DFT results

r2SCAN+rVV10 gives In(Sn) in Ca2Pd4SnSi3 (P-4m2) (substituted fraction x = 1/4) an energy of substitution of 0.01 eV.

DFT-r2SCAN gives Y3Fe2Ge7 (P2/m) an a of 4.182 angstrom, a b lattice parameter of 4.211 angstrom and a c lattice constant of 12.64 angstrom.

GW (G₀W₀@r2SCAN) gives I(S) (site 2 of 3) in lithium thiophosphate (Pmn21) (substituted fraction x = 1/16) (remark: doubtful) a computed width of the largest electronic gap close to EF of 2.100 eV.

DFT-r2SCAN gives CdZn2Te3 (C2221) a computed width of the largest electronic gap close to EF of 1.507 eV and a computed energy gap between occupied and unoccupied states of 1.507 eV.

DFT (LDA) predicts that Bi(Ge) in La4GeAs2 (I-42d) (substituted fraction x = 1/4) (remark: doubtful: it includes the strain energy of another functional's geometry) has an energy of substitution of -0.15 eV.

DFT (LDA) predicts that a sheet of VPt2SSe5 (Cm) (1 layer) (remark: doubtful) has an ionization potential (IP) of 5.15 eV.

SOGGA gives the MnPt2Zn8 (0 1 0) surface (Immm) (10.5 Å slab) (remark: not the ground state; doubtful: it includes the strain energy of another functional's geometry) a surface formation energy of 1.20 J/m2.

DFT-r2SCAN predicts that the (10-10) surface of TiTaAl (P63/mmc) (11.8 Å film) has a mean nearest-neighbor separation of 2.646 angstrom, a film thickness measured between the outermost atomic centers of 10.54 angstrom and a min. internuclear distance of 2.618 angstrom.